formula  system  functional  remark  In 1s binding energy shift without final-state effects, relative to the In average in the defect-free film [eV]  defect-induced initial-state shift in the In 1s binding energy of the same atom [eV]
non-crystalline InGaZnO4  In atom (bonded to 5 O and 1 H; to 6 O without the defect; 1.85 Å from the defect) at interstitial H (charge -1; as H on metal; nearest metals Zn at 1.7 Å, In at 1.8 Å, Ga at 2.9 Å, Zn at 3.0 Å and In at 3.2 Å)  r²SCAN  not checked against measurements; a learned potential made the glass; usually not the lowest form at this charge; includes a lasting rearrangement of the glass; without the cell's charged background, about 0.2 eV higher per unit of positive charge; with the core hole its sign may differ  -0.25  -0.21